First-principles data

HSE06 on r2SCAN geometries gives C-site S impurity at the basal 90° Shockley partial dislocation with Si core in silicon carbide [P63mc] (4H polytype, Burgers vector 1/3⟨1-100⟩, line along ⟨11-20⟩, glide plane (0001), core structure: glide set, with the single-period reconstruction, one defect per 12.3 Å of line) (remark: the same calculation in r2SCAN missed its lab check in Si) an E_b to the dislocation (E_b > 0 attractive), E_F − E_VBM = 0.76 eV of 1.26 eV and an E_b to the dislocation (E_b > 0 attractive), E_F − E_VBM = 2.61 eV of 1.25 eV.

r2SCAN gives Sb_As at the As core of the 90° Shockley partial dislocation in gallium arsenide [F-43m] (Burgers vector 1/6⟨112⟩, line along ⟨110⟩, glide plane (111), core structure: glide set, with the double-period reconstruction, one defect per 16.0 Å of line) (remark: this method missed its lab check in Si) a defect–dislocation binding energy for q = 0, positive for attraction of 0.35 eV.